Computed values

* reaction Ru(MeCp)2* → Ru(MeCp)* + (MeCp)* on Ru(0001) precovered with 7.5 NH per nm², 1.59 nm² cell: optB88-vdW//rev-vdW-DF2 (remark: the same calculation in rev-vdW-DF2 missed its lab check on clean surfaces' barriers; the layer has a lower arrangement that the search missed; the clean surface was searched harder than the layer; DFT didn't follow the whole path; it binds differently on the clean surface; the clean surface's value is doubtful) ΔE_a,app (covered − clean), with gas-phase reference states 1.05 eV